| Crystal | System | Method | Zero-point energy E_ZP [eV] | Lowest harmonic vibrational frequency [cm^-1] | Maximum harmonic wavenumber ν̃_max [cm^-1] |
|---|---|---|---|---|---|
| gaseous [(InCl3)2]⁻ | doublet, anion of: indium trichloride dimer | ωB97X-D3(BJ) | 0.184 | 12 | 368 |